Computed values

## orthorhombic O8 V2 Zn3 [Cmce], neutral oxygen monovacancy (v_O)
r2SCAN with the RPA's correction results
RPA-corrected oxygen vacancy formation energy: 4.79 eV

## orthorhombic Hg1 Pb5 Th2 [Pbam]
r²SCAN results
compression modulus: 66 GPa

## hcp Fe, double counting: fixed, kelvin: 600
r2SCAN+DMFT at 600 K with a fixed double counting results
proportion of states on the magnetic ions at the poorer edge of the DMFT band gap, defined as 0 if the gap is absent or set by a broad band: 0.00 %

## rhombohedral Li1 O3 V1 [R3̄]
r²SCAN results
total magnetic moment per atom: 0.00 μB/atom

## tetragonal Ag1 Cu1 Se4 Sn1 Zn1(1 1 0) surface [I4̄]
r2SCAN+rVV10 results
remark: may be polar
surface energy: 0.56 J m⁻²

## rhombohedral Ge1 O56 Ti7 V16 [R3̄]
r²SCAN results
total magnetic moment per atom: 0.00 μB/atom

## monoclinic Cu8 Ga7 O16 Sc1(1 2 0) surface [C2/m]
r²SCAN results
valence band maximum below the vacuum level: 4.84 eV

## BiTeSe [C2/m]
HSE06 with spin-orbit coupling results
computed band-gap energy: 0.30 eV

## trigonal Sb2 Sr1 Zn2 [P3̄m1]
r²SCAN results
compression modulus: 48 GPa

## double perovskite Sr₂NiWO₆ [I4/m], neutral tungsten monovacancy (V_W)
r2SCAN+U results
ΔM_tot per vacancy: 0.00 μB

## Cu72AuSi23 [P-6m2]
r²SCAN results
volume per atom: 11.7 A^3/atom

## MnP-type RhSi
r²SCAN results
elongation ratio of the Wulff shape: 1.04
flatness of the equilibrium crystal shape: 1.32
percentage area of the main crystallographic form in the equilibrium habit: 37 %
area-averaged γ of the equilibrium crystal shape (ECS): 1.874 J m⁻²
E_f of a 5 nm nanoparticle: -0.640 eV per atom
ECS sphericity: 0.93

## CaNd2Te4 [I-42d]
r2SCAN+rVV10 results
density: 6.44 g/cm3
signed distance to the hull of all other phases (positive above): 33 meV/atom

## MgCdZn2Te4 [I-4]
a fit to the RPA's screening (on r2SCAN's bands) results
screening parameter: 1.13 Å⁻¹

## tetragonal N4 Ta1 Ti4 [I4/m], beryllium interstitial defect (Beᵢ)
r²SCAN results
E_bind (single Be interstitial): -1.38 eV
partial atomic volume of a single added Be atom: 6.4 Å^3
change in total cell magnetisation on addition of one beryllium atom: 0.00 μB

## tetragonal Bi4 In1 Pd15 [P4/mmm], chlorine interstitial defect (Clᵢ)
r²SCAN results
E_bind (single Cl interstitial): -0.39 eV
partial atomic volume of a single added Cl atom: 34.4 Å^3
change in total cell magnetisation on addition of one chlorine atom: 0.00 μB

## cubic Au1 Hg1 [Pm3̄m]
r²SCAN results
density: 16.81 g/cm3
signed distance to the hull of all other phases (positive above): 138 meV/atom
cohesive energy Ec: 1.83 eV per atom
N(EF): 0.35 per eV per atom

## triclinic Fe4 Ga1 Mn1 [P1̄]
r²SCAN results
modulus of rigidity: 67 GPa
Young modulus: 172 GPa

## cubic ordered Cd₀.₂₅Zn₀.₇₅Te [P4̄3m], neutral tellurium monovacancy (V_Te), Te-rich
r2SCAN+rVV10 results
E_form: 3.05 eV

## orthorhombic H1 Li1 S1 [Pcca]
r2SCAN+rVV10 results
density: 1.44 g/cm3
signed distance to the hull of all other phases (positive above): -27 meV/atom
cohesive energy Ec: 3.21 eV per atom
expt.: H1 Li1 S1 (P42/mmc): density 1.38 g/cm³

## Hf6Al2N [Fm-3m]
r²SCAN results
enthalpy of formation: -0.59 eV per atom

## tetragonal O9 Sr1 V4 [P4/n]
HSE results
computed band-gap energy: 3.97 eV

## hexagonal Ce1 Ni4 Zn1(213̄1) surface [P6̄m2]
r²SCAN results
surface energy: 1.73 J m⁻²

## rhombohedral Hf1 In4 Se8 [R3m]
HSE results
computed minimum direct band gap: 1.08 eV
computed E_gap with SO coupling: 0.94 eV